Computed values

| Compound | Case | Theory | Remark | Bare-substrate work function [eV] |
|---|---|---|---|---|
| clean Co(0001) | ordered monolayer of the thiol C11H24S (R-SH → RS* + ½ H2, R = undecyl), 4.76 molecules per nm², 1 per cell | optB88-vdW on rev-vdW-DF2 geometries | not checked against measurements; noisy by about 0.05 eV | 5.24 |
| clean Cu(111) | ordered monolayer of the phosphonic acid C8H19O3P (R-PO(OH)2 → RPO3* + H2, R = octyl), 5.21 molecules per nm², 2 per cell | optB88-vdW on rev-vdW-DF2 geometries | not checked against measurements; noisy by about 0.05 eV | 5.08 |
| clean TiN(100) | ordered monolayer of the carboxylic acid C13H26O2 (R-COOH → RCOO* + ½ H2, R = dodecyl), 3.74 molecules per nm², 1 per cell | optB88-vdW on rev-vdW-DF2 geometries | not checked against measurements; noisy by about 0.05 eV | 3.20 |
| clean Mo(110) | ordered monolayer of the phosphonic acid C18H39O3P (R-PO(OH)2 → RPO3* + H2, R = octadecyl), 4.09 molecules per nm², 2 per cell | optB88-vdW on rev-vdW-DF2 geometries | not checked against measurements; noisy by about 0.05 eV | 4.85 |
| clean Ru(0001) | ordered monolayer of the thiol C4H10S (R-SH → RS* + ½ H2, R = butyl), 3.97 molecules per nm², 1 per cell | optB88-vdW on rev-vdW-DF2 geometries | not checked against measurements; noisy by about 0.05 eV | 5.32 |
| bare Au(111) | ordered monolayer of the thiol C4H10S (R-SH → RS* + ½ H2, R = butyl), 3.92 molecules per nm², 2 per cell | optB88-vdW on rev-vdW-DF2 geometries | not checked against measurements; noisy by about 0.05 eV; without the herringbone reconstruction | 5.51 |
| clean W(110) | ordered monolayer of the alcohol C18H38O (R-OH → RO* + ½ H2, R = octadecyl), 3.54 molecules per nm², 1 per cell | optB88-vdW on rev-vdW-DF2 geometries | not checked against measurements; noisy by about 0.05 eV | 5.07 |
| bare Ag(111) | ordered monolayer of the thiol C10H5F17S (R-SH → RS* + ½ H2, R = 1H,1H,2H,2H-perfluorodecyl), 2.32 molecules per nm², 1 per cell | rev-vdW-DF2 | not checked against measurements | 4.77 |
| clean Ir(111) | ordered monolayer of the thiol C8H18S (R-SH → RS* + ½ H2, R = octyl), 3.93 molecules per nm², 1 per cell | rev-vdW-DF2 | not checked against measurements | 5.78 |